Calculated properties

Compound & Case & Method & Remark & Result \\
\hline
F-terminated m-HfO2(-111) (18.3 F nm⁻²) & surface Hf atom (bonded to 7 O and F; 5.5 Å below the adsorbate-free surface's top heavy atom) beside intact adsorbed NMe3, coverage 0.76 × 10¹⁴ cm⁻² & HSE06 ΔSCF on r²SCAN+rVV10 geometries & its lab check passed, but had no case like this; the surface is metastable, as it has a lower form; a bond of the surface opens; less sure for a transition metal in a compound & Hf 4f7/2 BE shift from the substrate signal 0.12 eV \\
AlN(10-10) surface with every topmost Al capped by one NH2 and every topmost N by one H & Hf atom (bonded to 4 N, and to N of the surface) of intact adsorbed Hf(NMe2)4, coverage 1.08 × 10¹⁴ cm⁻² & HSE06 ΔSCF on r²SCAN+rVV10 geometries & not checked against measurements; less sure for a transition metal in a compound & Hf 4f7/2 core-level binding energy shift relative to hafnium bonded to 4 nitrogen atoms in gas-phase tetrakis(dimethylamido)hafnium -1.27 eV \\
amorphous Al2O3 with a surface OH density of 7.2 nm⁻² & Hf atom (bonded to 4 O, and to 3 O of the surface) of intact adsorbed Hf(OEt)4, coverage 0.45 × 10¹⁴ cm⁻² & PBEsol ΔSCF on r²SCAN+rVV10 geometries & not checked against measurements; one small patch, and a learned potential made the glass; the surface is metastable, as it has a lower form; a bond of the surface opens; less sure for a transition metal in a compound & core-level Hf 4f7/2 binding-energy shift (relative to Hf bonded to 4 O in gaseous Hf(OEt)4) -0.43 eV \\
hydroxylated (0001) surface of hexagonal La2O3 with 10.0 OH groups per nm² & Hf atom (in C7H11HfN; bonded to N and 5 C, and to 2 O of the surface) of the adsorbed product of the step O-H* + O-Hf(C5H5)(NMe2)2* → (O)2Hf(C5H5)(NMe2)* + HNMe2 (earlier: HfCp(NMe2)3 binds at O-H and loses NMe2 as HNMe2), coverage 0.83 × 10¹⁴ cm⁻² & PBEsol ΔSCF on r²SCAN+rVV10 geometries & not checked against measurements; one of several forms of this termination; the surface is metastable, as it has a lower form; the product may have lower forms; a little less sure, as it converged slowly; less sure for a transition metal in a compound & Hf 4f7/2 XPS chemical shift relative to hafnium bonded to 3 N and 5 C in gaseous cyclopentadienyl tris(dimethylamino)hafnium -1.18 eV \\
O-covered Mo(110) (0.50 ML, threefold sites, 2×1) & Hf atom (in C9H24HfN3; bonded to 3 N, and to 2 O of the surface) of reacted Hf(NEtMe)4 (split into C9H24HfN3 (on Mo and O) and C3H8N (on Mo)), coverage 0.55 × 10¹⁴ cm⁻² & RPBE ΔSCF on r²SCAN+rVV10 geometries & not checked against measurements; other products may be lower; less sure for a transition metal in a compound & core-level Hf 4f7/2 binding-energy shift (relative to Hf bonded to 4 N in gaseous Hf(NEtMe)4, after adding the adsorbate-free surface's work function) 0.43 eV \\
β-Si3N4(0001) (6.0 NH2/nm², 6.0 NH/nm²) & Hf atom (in a molecule with no bond to the surface; bonded to 4 N) of intact adsorbed Hf(NEtMe)4, coverage 0.67 × 10¹⁴ cm⁻² & HSE06 ΔSCF on r²SCAN+rVV10 geometries & not checked against measurements; less sure for a transition metal in a compound & Hf 4f7/2 XPS chemical shift vs. Hf bonded to 4 N in TEMAHf vapor -0.46 eV \\
bare Cu2O(111) surface & Hf atom (bonded to 3 N and 5 C, and to O of the surface) of intact adsorbed HfCp(NMe2)3, coverage 0.81 × 10¹⁴ cm⁻² & PBEsol ΔSCF on r²SCAN+rVV10 geometries & not checked against measurements; another termination may be more stable; the surface is metastable, as it has a lower form; partly dissociated, with a bond stretched by over 18%; less sure, as electrons probably drifted into a level that the hole pulls down; less sure for a transition metal in a compound & Hf 4f7/2 XPS chemical shift relative to hafnium bonded to 3 N and 5 C in gaseous cyclopentadienyl tris(dimethylamino)hafnium 0.81 eV \\
Si(100)-(2×1), with one Cl on each dimer atom & Hf atom (in C13H17HfO; bonded to O and 10 C, and to Cl of the surface) of reacted Hf(MeCp)2Me(OMe) (split into C13H17ClHfO (with Cl from the slab, with no bond to the surface) and CH3 (on Si)), coverage 0.42 per nm² & PBEsol ΔSCF on r²SCAN+rVV10 geometries & not checked against measurements; other products may be lower; less sure for a transition metal in a compound & core-level Hf 4f7/2 binding-energy shift (relative to Hf bonded to O and 11 C in gaseous Hf(MeCp)2Me(OMe)) 0.11 eV \\